We ran r²SCAN+rVV10 on Fd-3m TiW(111) [bcc (111)] on I-42m Cu2WS4(001) and found that its shortest distance across is 2.31 Å and its interface dipole is -1.08 eV.
When dimolybdenum carbide (101) on a KErS2(0001) substrate is calculated with r²SCAN+rVV10, the shortest distance across is 2.65 Å and the interface dipole is 3.72 eV.
We ran r²SCAN+rVV10 on Ccce AuSn4(001) on P-6c2 BaTiSi3O9(0001) and found that its shortest distance across is 2.02 Å and its interface dipole is -0.14 eV.
When vanadium monoboride (010) on a Cu2MgSiS4(010) substrate is calculated with r²SCAN+rVV10, the shortest distance across is 2.06 Å and the interface dipole is -0.82 eV.
When pentamolybdenum trisilicide (110) on a chromium sulfide bromide (001) substrate is calculated with r²SCAN+rVV10, the shortest distance across is 2.69 Å and the interface dipole is -0.93 eV.
When vanadium(100) on an indium nitride (11-20) substrate is calculated with r²SCAN+rVV10, the shortest distance across is 1.96 Å and the interface dipole is -0.72 eV.
We ran r²SCAN+rVV10 on YRh2(110) on an iron monosilicide (110) substrate and found that its shortest distance across is 2.26 Å and its interface dipole is -1.10 eV.
We ran r²SCAN+rVV10 on I4/mcm Ta2Ni(110) on I41/amd ZrSiO4(110) and found that its shortest distance across is 2.07 Å and its interface dipole is -0.34 eV.